AuNi5Te8 in I-4m2, Zn(Ni) defect (4-fold site), 1 in 10 | r2SCAN meta-GGA | ΔE_sub: -0.2 eV
half-Heusler AsHfRh, Y(Hf) defect, 1 in 8 | DFT-LDA | ΔE_sub: 0.2 eV
AlNi8Zr3 in Cm, Sc(Zr) defect (next to 1 Al, 12 Ni and 3 Zr), 1 in 9 | r2SCAN meta-GGA | ΔE_sub: -0.2 eV
Hf4Mn in I4/m, Ti(Hf) defect, 1 in 20 | DFT-LDA (remark: doubtful: it includes the strain energy of another functional's geometry) | ΔE_sub: -0.1 eV
Zn4As2Se in Cmcm, Bi substituting for As (6-fold site), 1 in 8 | MACE-MPA-0 (machine-learned potential) | ΔE_sub: 0.8 eV
Al5W in C2/c, Ta(W) defect, 1 in 6 | HSE06 hybrid DFT (remark: doubtful: it includes the strain energy of another functional's geometry) | ΔE_sub: -0.6 eV
LiInSi2O6 in C2/c, Zn substituting for In, 1 in 4 | PET-OMat-S+D3(BJ) (machine-learned potential) | ΔE_sub: 1.9 eV
EuInPt4 in F-43m, La(Eu) defect, 1 in 4 | DFT (PBEsol) | ΔE_sub: -0.5 eV
chalcopyrite AgAlTe2, Bi(Ag) defect, 1 in 8 | r²SCAN+rVV10 (remark: doubtful: it includes the strain energy of another functional's geometry) | ΔE_sub: 1.9 eV
gahnite (Al2O4Zn), Se(Al) defect, 1 in 16 | r2SCAN meta-GGA | ΔE_sub: 10.9 eV
chalcopyrite BCuSe2 in I-42d, Ga(Cu) defect, 1 in 8 | MACE-MPA-0+D3(BJ) (machine-learned potential) | ΔE_sub: 0.7 eV
Ge8Ni5Pd2Pt in Pm, Li(Pd) defect (next to 6 Ge, 2 Ni and 2 Pt), 1 in 4 | r2SCAN meta-GGA | ΔE_sub: 0.5 eV
AgCdAlTe3 in Cm, Sn substituting for Al, 1 in 6 | r2SCAN meta-GGA | ΔE_sub: 1.4 eV
PtTaZn2 in P4mm, W(Ta) defect, 1 in 8 | r2SCAN meta-GGA | ΔE_sub: 0.7 eV
As6Ga6InSb in Cm, Sn(Ga) defect (site 5 of 6), 1 in 18 | DFT-LDA (remark: doubtful: it includes the strain energy of another functional's geometry) | ΔE_sub: 1.1 eV
Y5Sb3 in P63/mcm, Pb substituting for Sb, 1 in 12 | r²SCAN+SOC (remark: doubtful: it includes the strain energy of another functional's geometry) | ΔE_sub: 0.9 eV